Compound & System & Method & Remark & Result \\
\hline
interstitial H near the interface of Si3N4 on the polar faces of GaN & 5.4 Å into the GaN from interface 2, the N face, (000-1), of GaN against Si3N4, bonded to 1 Ga + 1 N at charge +1, bonded to 3 Ga at charge -1 & r²SCAN & one site in one model; one charge is only metastable; the H stays a proton, with its electrons on the stack's own atoms; the same calculation in HSE06 missed its lab check & defect transition level (+1/0) above E_V of GaN 2.92 eV \\
N vacancy near the interface of SiO2 on the polar faces of GaN & depth 1.3 Å in the GaN, Ga-polar (0001) face against SiO2, interface 1 & TASK & one site in one model; the defect moves or rebonds away from this site; includes a wider rearrangement of the stack; the same calculation in HSE06 missed its lab check & defect transition level (+1/0) above E_V of GaN 2.11 eV; defect transition level (0/-1) above E_V of GaN 2.76 eV \\
interstitial H near the interface of Al2O3 on GaN(0001) & 4.6 Å into the amorphous Al2O3 from interface 2, the N face, (000-1), of GaN against Al2O3, bonded to 1 O at charge +1, bonded to 1 Al at charge -1 & r²SCAN & one site in one model; one charge is only metastable; its depth differs with its charge; the same calculation in HSE06 missed its lab check & defect transition level (+1/0) above E_V of GaN 3.79 eV \\
H interstitial near the interface of pseudomorphic Al0.25Ga0.75N with GaN(0001) & 5.2 Å into the Al0.25Ga0.75N from interface 2, the N face, (000-1), of GaN against Al0.25Ga0.75N, bonded to 1 Ga + 1 N at charge +1, bonded to 3 Ga at charge -1 & HISS & one site in one model; one charge is only metastable; the same calculation in HSE06 missed its lab check & defect transition level (+1/0) above E_V of GaN 4.18 eV \\
Ga dangling bond (backed by three N) with added Cl near the interface of Al2SiO5 on GaN(0001) & depth 0.8 Å in the GaN, Ga-polar (0001) face against Al2SiO5, interface 1 & r²SCAN & one site in one model; a metastable level in HSE06; a lower structure may be missing; the passivant also bonds to other atoms; includes a wider rearrangement of the stack; the same calculation in HSE06 missed its lab check & defect transition level (+2/+1) above E_V of GaN 0.29 eV \\
N vacancy near the pseudomorphic Al0.5Ga0.5N/GaN(0001) interface & interface 2: N-polar GaN(000-1) against Al0.5Ga0.5N, site 6.2 Å into GaN with 4 Ga neighbours & r²SCAN & one site in one model; one charge is only metastable; the same calculation in HSE06 missed its lab check & defect transition level (+3/+2) above E_V of GaN -0.09 eV; defect transition level (+3/+1) above E_V of GaN -0.11 eV; defect transition level (+2/+1) above E_V of GaN -0.12 eV; defect transition level (+1/0) above E_V of GaN 2.45 eV; defect transition level (0/-1) above E_V of GaN 2.60 eV \\